Formula, Functional, Remark, Thermochemical reaction threshold ΔE(0 K) [eV]
gas-phase dissociative electron attachment e⁻ + MoCl(PMe3)2 → Mo(PMe3)2⁻ + Cl, B2GP-PLYP-D3(BJ)//ωB97X-D3(BJ), not checked against measurements; a ground state's spin is unsure, 5.16
Cr(OH)⁻ formation through loss of neutral OH in DEA to gaseous Cr(OH)2, B2GP-PLYP-D3(BJ)//ωB97X-D3(BJ), not checked against measurements, 3.49
gas-phase dissociative ionization e⁻ + InMe2(GeH3) → InMe2⁺ + GeH3 + 2 e⁻, PBE0-D3(BJ)//ωB97X-D3(BJ), not checked against measurements, 8.39
the gas-phase dissociative ionization e⁻ + NbF5(PH3) → NbF4(PH3) + F⁺ + 2 e⁻, r2SCAN-D4//ωB97X-D3(BJ), not checked against measurements, 23.05